DFT results

* CoPdTi4 (P4/mmm, no. 123), neutral vacancy on the Ti sublattice (14-fold site), supercell of 24 atoms: PBEsol DOS near EF (about ±0.4 eV) 1.013 states/eV per atom, spin polarization P close to the Fermi level -0.81 %, net spin magnetisation per cell 2.888 μ_B, maximum spin magnetic moment on a single atom 0.675 μ_B
* Ag5MgSr (I-4m2, no. 119), neutral vacancy on the Ag sublattice (11-fold site), 28-atom supercell, elemental reference states: PBEsol formation energy E_f 0.8 eV
* L10 AuCu (P4/mmm), Mn substituting for Cu, 1 in 16: r²SCAN+rVV10 (remark: doubtful) ΔE_sub -0.5 eV
* Ag4Cu (C2/m, no. 12): r2SCAN min. internuclear distance 2.458 Å
* Cd3ZnSe3Te (Cm), (010) surface, 8.6 Å film: r2SCAN conduction band minimum below the vacuum level 3.9 eV
* SrCuAs (P63/mmc), (11-20) surface, 4.2 Å film: WC (remark: doubtful: it includes the strain energy of another functional's geometry) specific surface energy 1.1 J/m²
* Ti4SiGeW2C8 (Cm): PET-MAD-S 1.6 (machine-learned potential) Voigt–Reuss–Hill shear modulus 83.73 GPa, VRH Young's modulus 216.2 GPa, highest Γ-point phonon frequency of the simulation cell 766.2 cm-1, excess enthalpy over a mechanical mixture of P3m1 Ti2SiWC4 and P3m1 Ti2GeWC4 -0.104 meV per atom, isotropic Poisson ratio (VRH) 0.291, longitudinal sound velocity vl (polycrystalline) 6.750 km/s
* CrInS3, neutral vacancy on the In sublattice in a sheet, supercell of 20 atoms: PBEsol (remark: doubtful) WF 5.9 eV
* Ta4ZnGaC2 (P-6m2), Ge substituting for Ga, 1 in 4: r²SCAN+rVV10 (remark: doubtful) ΔE_sub 0.3 eV
* La2PTe (R3m, no. 160): PET-OMat-S (machine-learned potential) frequency of the lowest Γ-point optical mode (negative values denote imaginary frequencies) 93.98 cm-1
* Ag2BaInSe4 (I-42m, no. 121), neutral vacancy on the In sublattice, supercell of 32 atoms: r2SCAN DOS near EF (about ±0.4 eV) 0.386 states/eV per atom
* HfPt2ScSr, (100) surface slab, ca. 9 Å thick, outermost platinum exchanged for nickel: HSE06 magnetic moment 0.1 μB/atom
* AsSSc(100) surface (P4/nmm, no. 129), 9.1 Å thick: r²SCAN+D3(BJ)-ATM calculated band gap 0.0 eV
* CeCo2B2C (I4/mmm): SG4 calculated band gap 0.0 eV
* ordered PbS0.5Se0.25Te0.25 (Pm, no. 6), neutral vacancy on the Pb sublattice (next to 1 S, 4 Se and 1 Te), 32-atom supercell, elemental reference states: rVV10 formation energy E_f 2.3 eV
* Cu2Sc3Zn (P4/mmm, no. 123): r2SCAN DOS near EF (about ±0.4 eV) 0.713 states/eV per atom